Calculated properties

We ran r2SCAN on orthorhombic CaBePu2N4 (Cmcm, #63) and found that its total magnetic moment per atom is 1.00 Bohr magnetons per atom.

When tetragonal Zr8NiCu3 (P4/mmm, #123) is calculated with r2SCAN, the unscreened Drude plasma frequency ħω_p is 3.61 eV, the unscreened plasma energy (minimum over polarisation directions) is 3.04 eV, the lowest plasmon energy is 15.72 eV, the plasmonic quality factor −ε1/ε2 at 633 nm is 0.08, the absorptance averaged over the solar spectrum in the opaque limit is 38 % and the visible transmittance T_vis at a film thickness of 10 nm is 18 %.

When tetragonal La2Au3Al4Sb (P-4m2, #115) is calculated with r2SCAN, the minimum Au–Al interatomic distance is 2.46 Å, the minimum Al–Sb interatomic distance is 2.72 Å and the minimum La–Al interatomic distance is 3.41 Å.

When Sc2Ni3Ga (P63/mmc) is calculated with r2SCAN, the product of resistivity and electron mean free path along the least favourable axis is 19.7 ×10⁻¹⁶ Ω m².

When hexagonal Ca2VIr3 (P6_3/mmc, #194) is calculated with r2SCAN, the elastic modulus c11 is 279 GPa, the elastic modulus c12 is 104 GPa, the elastic modulus c13 is 107 GPa, the elastic modulus c33 is 242 GPa and the elastic modulus c44 is 37.5 GPa.

We ran r2SCAN on tetragonal Mg2PdAu (P4/mmm, #123) and found that its Pd 4d PDOS at EF (states/eV/Pd atom) is 0.16 and its Au 5d PDOS at EF (states/eV/Au atom) is 0.050.

We ran r2SCAN on orthorhombic Zr3NiIr2Ga2Al (Amm2, #38) and found that its perceptual lightness L* is 78, its a* coordinate in CIELAB color space is -1, its b* (CIELAB color) is 0.00 and its chroma in the CIE L*a*b* colour space is 1.

When orthorhombic Se (elemental selenium) (C222_1, #20) is calculated with r2SCAN+rVV10, the elastic modulus c44 is 13.6 GPa, the elastic modulus c55 is 3.1 GPa and the elastic modulus c66 is 4.1 GPa.

We ran GW (G₀W₀@r2SCAN) on trigonal Ba3CaTi2O8 (P-3m1, #164) and found that its theoretical min. direct gap is 6.60 eV, its Z factor at the valence band edge is 0.76, its quasiparticle weight at the conduction band minimum is 0.84, its theoretical electronic band gap Eg with SOC included is 6.57 eV and its theoretical smallest same-k valence-to-conduction gap with SOC is 6.58 eV.

When orthorhombic Ca6Ag5Ge (Cmmm, #65) is calculated with r2SCAN, the real part of the dielectric function at 633 nm is -9.8 and the ε2 at 633 nm is 8.2.

We ran r2SCAN shifted to the HSE06 gap on monoclinic TlRu(SO4)2 (C2/m, #12) and found that its refractive index extrapolated to infinite wavelength is 1.83, its ion-clamped dielectric constant is 3.36, its RI at 589 nm is 1.88, its optical birefringence (λ → ∞) is 0.116, its birefringence Δn at 589 nm is 0.164 and its optical absorption edge at 1 μm⁻¹ (direct transitions only) is 2.78 eV.

When tetragonal Ra2NbVO6 (I4/mmm, #139) is calculated with r2SCAN+U, the absolute value of the spin moment μS at the V site (SOC included) is 1.53 μB.